DFT results

SnPb$_{3}$SeS$_{3}$ (Pm$\bar{3}$m, no. 221) by PET-MAD-S 1.6 (machine-learned potential) (remark: doubtful: the cell and its end members may not have kept one structure) => energy of mixing from Pb4SeS3 and Sn4SeS3 in the Pm-3m structure 10.28 meV/atom